Simulation summary

With DFT-HSE06, we obtain for one Cl atom replacing one O atom in amorphous In-Ga-Zn oxide (In:Ga:Zn atomic ratio 1:3:6) (at an O site originally bonded to Ga at 1.84 Å, Zn at 1.99 Å, Zn at 2.01 Å, Zn at 2.07 Å, Fermi level at the conduction band minimum, against ½Cl2 and ½O2) (remark: a learned potential made the glass; not checked against measurements; one site in one model) a defect formation energy, q = +1 of 1.88 eV and a defect formation energy, q = -1 of 3.14 eV.

Calculations on the gas-phase dissociation SiMe3(NCO)⁻ → SiMe2(NCO) + CH3⁻ with ωB97M-V//ωB97X-D3(BJ) (remark: not checked against measurements; the ion is at best metastable; a dipole-bound anion wouldn't show in this basis) yield a ΔE_diss(0 K) of 3.36 eV.

With transition-state theory on optB88-vdW//r2SCAN+rVV10, we obtain for the reaction WF6 → WF6* (between the inhibitors) at a full inhibitor layer of acetylacetone (enol) (bound by Hacac → C5H7O2* + ½ H2; 3.4 per nm²), less one molecule per cell, on TiN(100) (clean surface) (1.78 nm² cell, gas at 10 Pa) (remark: not checked against measurements; from a constrained structure, not a true saddle; its electronic state is in doubt; the adsorbed precursor is ionized, so this holds only at about one per cell; the product can fall back, so it assumes a further step that takes 1 s; the top may be a constrained point on the way into the layer; with estimated vibrations) a base-10 logarithm of the per-site net rate in s⁻¹ at 250 °C, assuming no competing reactions of 4.1, a base-10 logarithm of the per-site net rate in s⁻¹ at 400 °C, assuming no competing reactions of 2.3 and a base-10 logarithm of the per-site net rate in s⁻¹ at 550 °C, assuming no competing reactions of -0.5.

With r2SCAN+rVV10, we obtain for the reaction Mo(PhEt)2 → C16H19Mo* + H* (by C-H scission; Mo(PhEt)2 = bis(ethylbenzene)molybdenum) on bare Pt(111) surface (1.07 nm² cell) (remark: crowded by its periodic images) a partial charge of the reacting C atom at the transition state from Bader analysis of -0.04 e and a partial charge of the reacting H atom at the transition state from Bader analysis of 0.06 e.

Calculations on an O atom (bonded to 1 In, 1 Ga and 2 Zn; 2.93 Å from the defect) at an O vacancy holding one H (charge -1; as H on metal; the missing O was bonded to 1 In, 1 Ga and 1 Zn; nearest metals Zn at 1.5 Å, Ga at 1.6 Å, In at 2.4 Å, Ga at 3.1 Å and Zn at 3.3 Å) in amorphous In-Ga-Zn oxide (In:Ga:Zn = 1:3:2) with HSE06 on r2SCAN geometries (remark: such values missed their lab check; a learned potential made the glass; the structure isn't a minimum in HSE06; metals trap two of the electrons, and in HSE06 such forms are almost never as stable as charge +1) yield a nuclear quadrupole coupling constant C_Q of ¹⁷O of -2.33 MHz.

Calculations on substitutional Ta on the Ag site at the (111) intrinsic stacking fault in silver (Fm-3m) with PBEsol on r2SCAN geometries (remark: not checked against measurements) yield a segregation energy at the site closest to the fault plane (negative = bound) of 0.066 eV and a segregation energy at the lowest-energy site near the fault (negative = bound) of 0.005 eV.

Calculations on HF/α-cristobalite SiO2(101) with 4.9 OCH3 nm⁻² (coverage 0.61 per nm², intact) with r2SCAN+rVV10 yield a net QTAIM charge of the adsorbate of -0.04 e and an adsorption-induced change in vacuum level, ΔE_vac of 0.38 eV.

With PBE0-D3(BJ) on r2SCAN+rVV10 geometries, we obtain for the reaction Si-C + CH3OH → Si-OCH3 + H-C of one molecule with one Si-C bond in hydrogenated amorphous silicon carbonitride (a-SiCN:H, 39 at.% H, Si36N22C28H54 cell) (at one 1.87 Å bond picked as typical, with the attacked Si bonded to 1 N and 3 C, and the leaving C to 2 H and 2 Si at angles of 105°, 113° and 117° to the bond) (remark: the glass is a bond-switching model) a theoretical zone-centre energy gap of the cell prior to the molecule's arrival of 5.49 eV, a theoretical Γ–Γ gap of the periodic cell at the reactant-complex geometry of 5.54 eV, a theoretical Eg (Γ point, TS) of 5.46 eV and a theoretical Γ-point band gap of the product supercell of 5.71 eV.

With HSE06 on r2SCAN geometries, we obtain for interstitial H (charge 0; as H on metal; nearest metals Zn at 1.7 Å, Zn at 1.7 Å, Ga at 3.0 Å, Zn at 3.3 Å and In at 3.4 Å) in a-InGaZnO4 at a low density of 5.53 g/cm³ (remark: not checked against measurements; a learned potential made the glass; the structure isn't a minimum in HSE06; this form is never the stable one in HSE06) a root-mean-square width of the entire electron spin resonance spectrum arising from indium, gallium and hydrogen hyperfine interactions of 13.8 mT, a standard deviation of the full EPR spectrum due to In, Ga and H hyperfine splittings excluding the largest-contributing nucleus of 4.3 mT and an unpaired-spin participation ratio relative to the cell size (about 170 atoms) of 0.048.

Calculations on Ta at the coincidence interface of Ru(0001) with Al-terminated α-Al2O3(0001) (one solute atom per 0.76 nm², matched at 3:1 surface cells, rotated by 30°, Al2O3 strained by -1.6% and -1.6%) with DFT-r2SCAN (remark: not checked against measurements; an idealized interface, with no sites tried inside the Al2O3; the cell's two interfaces act on each other across the thin layer; a lower structure may exist; a lower, rearranged form isn't counted) yield a ΔE_seg^s, bulk Ru substitutional site → Ru fracture surface (negative if segregation is favored) of -0.41 eV.

Calculations on the reaction H2O* + O* → 2 OH* on N-terminated ε-TaN(10-11) with optB88-vdW//rev-vdW-DF2 (remark: not checked against measurements) yield a reaction energy with each species adsorbed separately of -0.71 eV.

With DFT-r2SCAN, we obtain for polar orthorhombic HfO2 with Ce substituting for 6.25% of the cations ((111) film at +1% biaxial strain, one quasi-random Hf30Ce2O64 cell, single domain, axis 1 the long one and 3 along the polarization as counted from fluorite) (remark: not checked against measurements) a C44 of 90 GPa, a C55 of 77 GPa and a C66 of 120 GPa.

Calculations on the aqueous reaction with reactants CH3C(O)OOH and SiHF3 and products CH3COOH and SiF3(OH) (undissociated molecules at 1 mol/L in pure water, no explicit solvent) with ωB97M-V/C-PCM//B3LYP-D4 (remark: checked against only a few measurements) yield a reaction free energy at 25 °C of -441.8 kJ mol⁻¹.

With harmonic transition-state theory on rev-vdW-DF2, we obtain for the elementary step CH3CH(CH3)NC(CH3)NC(CH3)CH3* → CH3CH(CH3)NC(CH3)NC(CH2)CH3* + H* at the Al/Ni-terminated (110) surface of NiAl (remark: this method missed its lab check on barriers) a log10(k1/s⁻¹), forward step, T = 200 °C of 6.3, a log10(k1/s⁻¹), forward step, T = 300 °C of 7.5, a log10(k1/s⁻¹), forward step, T = 400 °C of 8.3, a log10 of the reverse rate constant in s⁻¹ at 300 °C, per site at unit coverages of 5.0 and a log10 of the reactive sticking probability at 300 °C of 0.0.

With DFT-r2SCAN, we obtain for interstitial Sn in amorphous Ta50N32O18 (relaxed from the largest voids, mean over sites) (remark: a learned potential made the glass) a Bader charge of Sn at the saddle point of the lowest-barrier hop of 0.63 e, an atomic volume of Sn from Bader analysis, saddle point of the easiest hop of 20.8 Å³, a magnetic moment of Sn at the easiest hop's saddle of 0.0 Bohr magnetons and a nearest-neighbor distance of Sn at the saddle point of the lowest-barrier hop of 2.33 Å.

Calculations on an S atom (in F3S; bonded to 3 F, and to Ni of the surface) of reacted SF6 (split into F3S (on Ni) and 3 × F (on Si)) on pristine (010) facet of Pnma NiSi (smallest lattice constant b) (coverage 0.89 per nm²) with PBEsol ΔSCF on r2SCAN+rVV10 geometries (remark: its lab check passed, but had no case like this; the thin slab distorts; the surface is metastable, as it has a lower form; other products may be lower) yield a S 2p3/2 core-electron binding energy (CEBE) from EF on a scale anchored to one measured line of 167.35 eV.